tetragonal Co₂Ge₂La (I4/mmm) was studied in PBE, where its average volume per atom equals 17.3 A^3/atom.
Within PBE, orthorhombic As₂In₄PSb (Amm2) is found to have an enthalpy of formation of -0.18 eV/atom.
tetragonal O₆PbSnTi₂ (P4/mmm) was studied in PBEsol, where its enthalpy of formation equals -2.36 eV/atom.
As measured, Si (Fd-3m) has a smallest direct gap of 3.4 eV (diamond, approximate). Si was studied in HSE06, where its theoretical minimum direct band gap equals 3.299 eV.